Computed values

Task: estimate the r²SCAN result for NaBiS2 (R-3m).
Answer: density 5.14 g/cm³, energy above competing phases -95 meV/atom and cohesive energy 3.20 eV/atom

Q: What does r²SCAN give for the calcium thorium germanide CaThGe3 (Pmmn)?
A: The density is 6.84 g/cm³, the energy above competing phases is 28 meV/atom, the cohesive energy is 4.61 eV/atom and the states at Fermi level is 0.32 per eV per atom.

Task: estimate the r²SCAN result for Y3Ni intermetallic (Pnma) (no spin).
Answer: density 5.09 g/cm³, cohesive energy 4.45 eV/atom and states at Fermi level 0.961 per eV per atom

Q: What does r²SCAN give for CsThAu4 (P6/mmm)?
A: The density is 10.94 g/cm³, the energy above competing phases is 15 meV/atom, the cohesive energy is 3.96 eV/atom and the states at Fermi level is 0.58 per eV per atom.